LAK + Landauer transport gives Cl at the Σ9 (221)[1-10] symmetric tilt grain boundary in bcc Mo (substituting for Mo, 1.12 solute atoms per nm²) (remark: the same calculation in r2SCAN missed its lab check on pure metals' clean boundaries; may not be converged) a segregation-induced change in GB specific resistance of 0.088 fΩ m², a resistance–area product (RA) of 1.03 fΩ m², an average electron reflection coefficient of 54.3 % and an area-normalized Landauer conductance of 0.5262 ×10¹⁵ S/m².
CCSD(T)//ωB97X-D3(BJ) predicts that the removal of one hydrogen atom from an isolated InHF molecule to leave InF (remark: not checked against measurements) has a D_0 of 0.64 eV.
a mean-field microkinetic model on r2SCAN+rVV10//rev-vdW-DF2 (worse than guessing on published processes) gives thermal ALD of Ru on Ru(10-15) from Ru(Me-amd)2(CO)2, then HCOOH (doses: 10 Pa for 2 s then 100 Pa for 10 s, with 5 s purges, Me-amd: N,N'-dimethylacetamidinate) (remark: this model missed its lab check; every site acts as a step edge in the model; the precursor already loosens a ligand as it lands; the model has no sink for the precursor's carbon, so any that stays limits growth; no sign that the precursor is stable) an atomic layer deposition window, upper temperature (scanned 50–400 °C) of 400 °C.
r2SCAN+rVV10 predicts that La/F co-substituted tetragonal Hf0.5Zr0.5O2 of space group P42/nmc, with La on 6.25% of cation sites and F on 3.12% of anion sites (stress-free, one quasi-random Hf15Zr15La2O62F2 cell) has a cell volume per cation of 34.10 Å3.
B2GP-PLYP-D3(BJ)//ωB97X-D3(BJ) gives the dissociative attachment process e + SnHI3 → H⁻ + SnI3 in the gas phase (remark: not checked against measurements) an Eth (thermochemical, 0 K) of 2.03 eV.
PBEsol ΔSCF on r2SCAN+rVV10 geometries gives an F atom (in ClF; bonded to Cl) of reacted ClF3 (split into ClFO (with O from the slab, with no bond to the surface) and 2 × F (on Si)) on amorphous SiO2 after drying, with 1.4 free OH/nm² and exposed, strained Si centers (coverage 0.69 per nm²) (remark: not checked against measurements; one small patch, and a learned potential made the glass; the surface is metastable, as it has a lower form; other products may be lower; less sure, as electrons probably drifted into a level that the hole pulls down) a ΔBE(F 1s) relative to the site-averaged value for F bonded to Cl in gas-phase ClF3 of -0.59 eV.
rev-vdW-DF2 predicts that CHCC adspecies on the Al termination of CuAl2(001) (theta phase) (remark: the surface itself rearranges) has a shortest C-Al distance (adsorbate C, surface Al) of 2.02 Å, a d_max(C-C) within the adsorbate of 1.37 Å and an internal C-H bond length of the adsorbate of 1.10 Å.
RPBE + a wind-force scattering model gives the impurity-diffusion jump of one ruthenium atom into a neighboring silver vacancy in silver (Fm-3m, no. 225) (2.9 Å jump with fractional vector 0, 0.5, 0.5) (remark: the same calculation in r2SCAN missed its lab check; the functionals differ widely; not relaxed in its magnetic state) an electron-wind coefficient K = Z*_wind ρ for current along the jump (negative for a push along the electron flow) of -696 uOhm cm.
transition-state theory on CCSD(T)//PBE0-D3(BJ) with Lindemann falloff predicts that the gas-phase reaction Al(CH3CH(CH3)O)I2 → AlHI2 + CH3C(CH3)O (remark: the same calculation in ωB97M-V missed its lab check on main-group rates; the saddle lies below the separated products) has a lg(k/s⁻¹) at 300 °C in 100 Pa of N2 of 0.9.
RPBE//rev-vdW-DF2 gives Si-terminated C54-TiSi2(111) with an adlayer of I atoms (1.36 nm² cell) (remark: not checked against measurements; the surface itself rearranges) an average formation energy per adsorbate at a coverage of 6.6 nm⁻², relative to gas-phase I2 of -0.67 eV and an average formation energy per adsorbate at a coverage of 7.3 nm⁻², relative to gas-phase I2 of -0.58 eV.
rev-vdW-DF2 predicts that HCN surface species on a NbSi2(10-12) slab with silicon termination has a ΔE_ZPE,ads of 0.09 eV, a total net Bader charge summed over the adsorbate atoms of -2.19 e, a work function change upon adsorption at one adsorbate per 1.53 nm² of -0.16 eV and a maximum harmonic vibrational wavenumber of the adsorbate of 3009 1/cm.
HSE06 on r2SCAN geometries predicts that an O atom (bonded to 2 In and 2 Zn; 3.37 Å from the defect) at an O vacancy (charge 0; the missing O was bonded to 2 In and 1 Zn; nearest metals In at 1.4 Å, In at 2.1 Å, Zn at 2.2 Å, In at 3.2 Å and Zn at 3.3 Å) in a-In–Ga–Zn–O with cation ratio In:Ga:Zn = 5:1:3 (remark: such values missed their lab check; a learned potential made the glass) has a ¹⁷O quadrupolar coupling constant C_Q of 2.18 MHz.